Ti$_{5}$Sn$_{3}$ (0001) (space group P6$_{3}$/mcm, No. 193) by r2SCAN => work function 3.56 eV
Lu$_{2}$Ir$_{5}$B$_{4}$ (0 1 1) (space group Fmmm, No. 69) by r2SCAN => work function 4.33 eV
ZrGe2 (space group Cmcm), (130) surface by PBEsol => work function 4.14 eV
La$_{5}$Sb$_{4}$Te (1 0 3) (space group Immm, No. 71) by r²SCAN+rVV10 => work function 3.41 eV